DFT results

We ran r2SCAN+D3(BJ)-ATM on CdI4LiNa (P2/m, no. 10) and found that its orientationally averaged electronic relative permittivity εr,∞ is 3.967 and its zero-frequency electronic refractive index (directional average) is 1.992.
When CaFNSr (R3m, no. 160) is calculated with EV93, the orientationally averaged electronic relative permittivity εr,∞ is 4.143, the zero-frequency electronic refractive index (directional average) is 2.035 and the signed birefringence (nε − nω) is -0.303.
We ran PBEsol on K2LaBiSe4 (P2/m) and found that its orientationally averaged electronic relative permittivity εr,∞ is 6.896 and its zero-frequency electronic refractive index (directional average) is 2.626.
We ran PBEsol on K2CaMgAs2 (P-4m2) (remark: doubtful) and found that its orientationally averaged electronic relative permittivity εr,∞ is 6.517 and its zero-frequency electronic refractive index (directional average) is 2.553.